formula & space group & theory & m*_DOS,e (HSE06) [m_e] \\
\hline
GeO(SeO₄) & C2/c & HSE06 with spin-orbit coupling where it matters, at 300 K & 0.42 \\
SrCdO2 & R-3m & HSE06 with spin-orbit coupling where it matters, at 300 K & 0.29 \\
ilmenite-type ZnGeO3 & R-3 & HSE06 with spin-orbit coupling where it matters, at 300 K & 0.27 \\
CaAlB3O7 & Cmme & HSE06 with spin-orbit coupling where it matters, at 300 K & 0.83 \\